amorphous In-Ga-Zn oxide (In:Ga:Zn = 1:1:2), Zn atom (bonded to 4 O; 2.86 Å from the defect) at an O vacancy holding two H (charge +2; as one H on metal and a hydroxyl; the missing O was bonded to 1 Ga and 2 Zn; nearest metals Ga at 1.9 Å, Zn at 2.0 Å, Zn at 2.5 Å, Ga at 3.3 Å and Zn at 3.4 Å) | r²SCAN (remark: such values missed their lab check; a learned potential made the glass) | QCC C_Q for Zn-67: -20.7 MHz | asymmetry parameter η of the electric field gradient tensor: 0.77
amorphous InGaZnO₄ with a low mass density of 5.53 g cm⁻³, Zn atom (bonded to 5 O; to 4 O without the defect; 3.85 Å from the defect) at an O vacancy (charge +2; the missing O was bonded to 1 In, 1 Ga and 2 Zn; nearest metals Zn at 1.5 Å, Ga at 2.3 Å, In at 2.4 Å, Ga at 3.2 Å and Zn at 3.3 Å) | r²SCAN (remark: such values missed their lab check; a learned potential made the glass; the sign means little, as η is near 1) | QCC C_Q for Zn-67: -14.0 MHz | asymmetry parameter η of the electric field gradient tensor: 0.94
amorphous Ga-Zn oxide (Ga:Zn = 2:1), Zn atom (bonded to 4 O at 1.91 to 2.06 Å), defect-free, quenched sample 8 | r²SCAN (remark: such values missed their lab check; a learned potential made the glass) | QCC C_Q for Zn-67: 36.5 MHz | asymmetry parameter η of the electric field gradient tensor: 0.09
amorphous In-Zn-O with In:Zn = 1:2, Zn atom (bonded to 4 O; 2.83 Å from the defect) at an O vacancy (charge 0; the missing O was bonded to 1 In and 3 Zn; nearest metals Zn at 1.6 Å, In at 1.6 Å, Zn at 2.2 Å, Zn at 2.8 Å and In at 3.3 Å) | HSE06 on r2SCAN geometries (remark: such values missed their lab check; a learned potential made the glass; it may ionize in a larger cell) | QCC C_Q for Zn-67: 26.3 MHz
amorphous Ga-Zn oxide (Ga:Zn = 1:5), Zn atom (neighbours O at 1.98, 2.05 and 2.16 Å; H at 1.67 Å; nearest metal Zn at 2.85 Å; 1.67 Å from the defect) at interstitial H (charge -1; as H on metal; nearest metals Zn at 1.7 Å, Zn at 1.7 Å, Zn at 2.2 Å, Zn at 2.8 Å and Zn at 3.4 Å) | HSE06 on r2SCAN geometries (remark: such values missed their lab check; a learned potential made the glass; usually not the lowest form at this charge) | QCC C_Q for Zn-67: -23.8 MHz | asymmetry parameter η of the electric field gradient tensor: 0.63
amorphous In-Ga-Zn oxide (In:Ga:Zn = 1:2:1), Zn atom (bonded to 3 O; 3.40 Å from the defect) at an O vacancy holding two H (charge 0; as two H on metals; the missing O was bonded to 2 Ga and 1 Zn; nearest metals Zn at 1.7 Å, Ga at 1.9 Å, Ga at 2.1 Å, Ga at 3.1 Å and Zn at 3.3 Å) | r²SCAN (remark: such values missed their lab check; a learned potential made the glass) | QCC C_Q for Zn-67: 54.6 MHz | asymmetry parameter η of the electric field gradient tensor: 0.43
amorphous In-Ga-Zn oxide (In:Ga:Zn = 2:3:1), Zn atom (bonded to 4 O; 3.90 Å from the defect) at interstitial H (charge -1; as a hydroxyl; nearest metals Zn at 2.4 Å, Ga at 2.6 Å, In at 2.7 Å, In at 2.8 Å and Ga at 3.0 Å) | LAK on r2SCAN geometries (remark: such values missed their lab check; a learned potential made the glass; it may ionize in a larger cell; metals trap two of the electrons, and in HSE06 such forms are almost never as stable as charge +1; the sign means little, as η is near 1) | QCC C_Q for Zn-67: 15.5 MHz
amorphous In-Zn-O with In:Zn = 1:5, Zn atom (neighbours O at 1.92, 1.95 and 1.98 Å; H at 1.76 Å; nearest metal Zn at 2.73 Å; 1.76 Å from the defect) at an O vacancy holding one H (charge +1; as H on metal; the missing O was bonded to 4 Zn; nearest metals Zn at 1.9 Å, Zn at 2.0 Å, Zn at 2.0 Å, Zn at 2.6 Å and In at 3.0 Å) | HSE06 on r2SCAN geometries (remark: such values missed their lab check; a learned potential made the glass) | QCC C_Q for Zn-67: 19.0 MHz | asymmetry parameter η of the electric field gradient tensor: 0.24
amorphous In-Ga-Zn-O (In:Ga:Zn = 2:1:3), Zn atom (bonded to 4 O; 3.06 Å from the defect) at an O vacancy (charge +2; the missing O was bonded to 1 In and 3 Zn; nearest metals Zn at 1.9 Å, Zn at 2.1 Å, In at 2.5 Å, Zn at 2.6 Å and Zn at 3.1 Å) | r²SCAN (remark: such values missed their lab check; a learned potential made the glass) | QCC C_Q for Zn-67: -12.8 MHz | asymmetry parameter η of the electric field gradient tensor: 0.84
amorphous Ga-Zn-O with Ga:Zn = 1:1, Zn atom (bonded to 5 O; to 4 O without the defect; 3.19 Å from the defect) at interstitial H (charge -1; as a hydroxyl; nearest metals Ga at 2.5 Å, Zn at 2.6 Å, Zn at 2.8 Å, Zn at 2.8 Å and Ga at 3.1 Å) | HSE06 on r2SCAN geometries (remark: such values missed their lab check; a learned potential made the glass; metals trap two of the electrons; includes a lasting rearrangement of the glass) | QCC C_Q for Zn-67: 23.9 MHz
amorphous In-Ga-Zn-O (In:Ga:Zn = 3:2:1), Zn atom (bonded to 5 O at 1.90 to 2.18 Å), quenched, defect-free, sample ID 8 | HSE06 on r2SCAN geometries (remark: such values missed their lab check; a learned potential made the glass) | QCC C_Q for Zn-67: 9.2 MHz
amorphous In-Ga-Zn oxide (In:Ga:Zn = 10:1:1), Zn atom (bonded to 4 O; to 5 O without the defect; 2.61 Å from the defect) at an O vacancy (charge 0; the missing O was bonded to 2 In, 1 Ga and 1 Zn; nearest metals In at 1.4 Å, Ga at 1.7 Å, In at 2.5 Å, Zn at 2.6 Å and In at 3.5 Å) | LAK on r2SCAN geometries (remark: such values missed their lab check; a learned potential made the glass) | QCC C_Q for Zn-67: -21.4 MHz